Simulation summary

* Lu₂Sr₂O₅ (P2₁/m): DFT (r2SCAN) energy above competing phases 26 meV/atom, cohesive energy 6.40 eV/atom
* Al2W3N6 (Cm): DFT (r2SCAN) energy above competing phases -13 meV/atom
* MnHgS₂ (R3m): DFT (r2SCAN) energy above competing phases 36 meV/atom
* Cu3AlAs2 (Cm): r2SCAN+rVV10 energy above competing phases 34 meV/atom